DFT results

We ran r²SCAN+rVV10 on BaMg₂Ir₂ [P4/nmm] and found that its net magnetic moment μ is 0.00 μB per atom. We ran DFT (r2SCAN) on Hf₃O₅(TeO₃) [P-3] and found that its net magnetic moment μ is 0.00 μB per atom. We ran DFT (r2SCAN) on Sr3Ni2O6 [R-3c] (remark: the magnetic order is undecided) and found that its net magnetic moment μ is 0.18 μB per atom. When Co₈Ge [I4/mmm] is calculated with DFT (r2SCAN), the net magnetic moment μ is 1.58 μB per atom. When Cu3O4 [Cmmm] is calculated with r²SCAN+U+rVV10, the net magnetic moment μ is 0.14 μB per atom. We ran DFT (r2SCAN) on TaPtAl [Cmcm] and found that its net magnetic moment μ is 0.00 μB per atom. We ran hybrid DFT (HSE06) on Ba2TiO4 [P21/c] and found that its net magnetic moment μ is 0.00 μB per atom. When Zr₁₂CdTlC₆Te₄ [P3] is calculated with DFT (r2SCAN), the net magnetic moment μ is 0.00 μB per atom. We ran DFT (r2SCAN) on LiMnPd₁₄S₁₆ [C2] and found that its net magnetic moment μ is 0.00 μB per atom. When Ba₂Zn(BO₃)F₃ [R3m] is calculated with DFT (r2SCAN), the net magnetic moment μ is 0.00 μB per atom. When Si2(CN2)N2 [Aea2] is calculated with r²SCAN+rVV10, the net magnetic moment μ is 0.00 μB per atom. We ran r²SCAN+D4 on TaTeSe [Cm] and found that its net magnetic moment μ is 0.00 μB per atom. We ran DFT (r2SCAN) on YSn₂Ge [Cmcm] and found that its net magnetic moment μ is 0.00 μB per atom. When Ca₅Ir₂ICl [R3m] is calculated with DFT (r2SCAN), the net magnetic moment μ is 0.00 μB per atom. When Cu₂₃ZnThAs₇S₃₂ [Cm] is calculated with r²SCANh, the net magnetic moment μ is 0.00 μB per atom. When Mg₃Zn₁₅Ge₂F₄₀ [Pm] is calculated with hybrid DFT (HSE06), the net magnetic moment μ is 0.00 μB per atom. We ran r²SCAN+U on Na2Ni7O14 [R-3] and found that its net magnetic moment μ is 0.00 μB per atom. We ran DFT (r2SCAN) on MgTa2O4 [Pnnm] and found that its net magnetic moment μ is 0.00 μB per atom. When KBC₆H₂ [C2/m] is calculated with DFT (r2SCAN), the net magnetic moment μ is 0.00 μB per atom. We ran DFT (PBEsol) on CoNiGa₂Ge [P3m1] and found that its net magnetic moment μ is 0.00 μB per atom. We ran r²SCAN+U on Mg35Mn4GeO40 [C2/m] and found that its net magnetic moment μ is 0.00 μB per atom. When Ni₂CuGe₃ [Cmmm] is calculated with DFT (r2SCAN), the net magnetic moment μ is 0.00 μB per atom. We ran r²SCAN+rVV10 on V₁₄Mo₁₄O₇₆Te [R3] and found that its net magnetic moment μ is 0.00 μB per atom. When Ti₂BCl₂ [R-3m] is calculated with r²SCAN+rVV10, the net magnetic moment μ is 0.00 μB per atom. We ran r²SCAN+rVV10 on Tm4Y3P3S6 [P31m] (remark: 4f moments left out) and found that its net magnetic moment μ is 0.00 μB per atom. When Zr2VAl3 [R-3m] is calculated with DFT (PBEsol), the net magnetic moment μ is 0.00 μB per atom. We ran vdW-DF3-opt2 on In₃W₄Se₁₁ [P3] and found that its net magnetic moment μ is 0.00 μB per atom. We ran DFT (r2SCAN) on LaMoSbO6 [P21/c] and found that its net magnetic moment μ is 0.00 μB per atom. When Zr₂₅Pd₃Ge₁₂ [Ama2] is calculated with DFT (r2SCAN), the net magnetic moment μ is 0.00 μB per atom. When InAl₄N₅ [Cmc2₁] is calculated with hybrid DFT (HSE06), the net magnetic moment μ is 0.00 μB per atom. When Bi₂Te₃ [Fddd] is calculated with r²SCAN+rVV10, the net magnetic moment μ is 0.00 μB per atom. We ran r²SCAN+rVV10 on BaPbSb₂(PO₄)₄(P₂O₇) [P3] and found that its net magnetic moment μ is 0.00 μB per atom.